compound  case  theory  remark  result
bare (-111) surface of monoclinic ZrO2  Si atom (in C3H9Si; bonded to 3 C, and to O of the surface) of reacted SiMe3Cl (split into C3H9Si (on O) and Cl (on Zr)), θ = 0.75 nm⁻²  r2SCAN+rVV10  other products may be lower  Si-C bond length (min) 1.86 Å; maximum Si–C bond length 1.87 Å; Si–O bond length to the surface 1.66 Å; height above the topmost non-hydrogen atom of the adsorbate-free surface 1.7 Å
4H-SiC(0001) surface functionalized with one OH at each top-layer Si site  surface Si atom (bonded to 3 C, and to O of the adsorbate; 1.7 Å below the adsorbate-free surface's top heavy atom) beside reacted atomic O (turned into HO2 (with OH from the slab, on Si)), θ = 1.02 nm⁻²  r2SCAN+rVV10  an idealized termination; other products may be lower  Si-C bond length (min) 1.87 Å; maximum Si–C bond length 1.88 Å; substrate–adsorbate bond distance d(Si–O) 1.68 Å
bare Co(0001)  Si atom (in C2H6Si; bonded to 2 C, and to 3 Co of the surface) of reacted SiMe3Cl (split into C2H6Si (on Co), CH3 (on Co) and Cl (on Co)), coverage 1.19 per nm²  r2SCAN+rVV10  other products may be lower  Si-C bond length (min) 1.89 Å; maximum Si–C bond length 1.90 Å; shortest adsorbate–surface Si–Co distance 2.26 Å; longest Si–Co(surf) bond length 2.50 Å; height above the topmost non-hydrogen atom of the adsorbate-free surface 1.9 Å
Si(111), with one OH on each top Si atom  Si atom (in C3H9Si; bonded to 3 C, and to O of the surface) of the adsorbed product of the step O-H* + SiMe3(NMe2) → O-SiMe3* + HNMe2, coverage 0.87 per nm²  r2SCAN+rVV10  an idealized termination; the product may have lower forms  Si-C bond length (min) 1.86 Å; maximum Si–C bond length 1.87 Å; Si–O bond length to the surface 1.65 Å; height above the topmost non-hydrogen atom of the adsorbate-free surface 1.7 Å
AlN(10-10) with 1 ML of OH on Al and 1 ML of H on N (1 ML = one per top-layer atom of that element)  Si atom (in C3H9Si; bonded to 3 C, and to O of the surface) of the adsorbed product of the step O-H* + SiMe3(NMe2) → O-SiMe3* + HNMe2, θ = 1.08 nm⁻²  r2SCAN+rVV10  the surface is metastable, as it has a lower form; the product may have lower forms  Si-C bond length (min) 1.86 Å; maximum Si–C bond length 1.88 Å; Si–O bond length to the surface 1.64 Å; height above the topmost non-hydrogen atom of the adsorbate-free surface 1.6 Å
hydroxyl-covered monoclinic HfO2(-111) with OH densities of 2.3 nm⁻² (terminal) and 2.3 nm⁻² (bridging)  Si atom (in C3H9Si; bonded to 3 C, and to O of the surface) of reacted SiMe3Cl (split into C3H9Si (on O) and Cl (on Hf)), θ = 0.76 nm⁻²  r2SCAN+rVV10  other products may be lower  Si-C bond length (min) 1.85 Å; maximum Si–C bond length 1.86 Å; Si–O bond length to the surface 1.72 Å; height above the topmost non-hydrogen atom of the adsorbate-free surface 2.0 Å
α-quartz SiO2(10-10) with 7.6 vicinal silanols per nm²  Si atom (in C3H9Si; bonded to 3 C, and to O of the surface) of the adsorbed product of the step O-H* + SiMe3(NMe2) → O-SiMe3* + HNMe2, θ = 0.76 nm⁻²  r2SCAN+rVV10  the product may have lower forms  Si-C bond length (min) 1.85 Å; maximum Si–C bond length 1.86 Å; Si–O bond length to the surface 1.70 Å; height above the topmost non-hydrogen atom of the adsorbate-free surface 1.5 Å